We ran r2SCAN+U on Ca₂AlCrO₅ (Ima2, no. 46) (T/K = 600) and found that its phonon frequency at which cumulative κ_lat reaches 50% of the total is 88 cm^-1 and its phonon frequency at which cumulative κ_lat reaches 90% of the total is 462 cm^-1. When melilite-type Ho₂Be₂SiO₇ (T/K = 600) is calculated with r²SCAN, the phonon frequency at which cumulative κ_lat reaches 50% of the total is 56 cm^-1 and the phonon frequency at which cumulative κ_lat reaches 90% of the total is 334 cm^-1. We ran r²SCAN on zinc germanium dinitride (ZnGeN₂) (P2₁/c, no. 14) (T/K = 600) and found that its phonon frequency at which cumulative κ_lat reaches 50% of the total is 62 cm^-1 and its phonon frequency at which cumulative κ_lat reaches 90% of the total is 136 cm^-1. When Ga₄SnS₇ (Pc, no. 7) (T/K = 300) is calculated with r²SCAN, the phonon frequency at which cumulative κ_lat reaches 50% of the total is 29 cm^-1 and the phonon frequency at which cumulative κ_lat reaches 90% of the total is 121 cm^-1.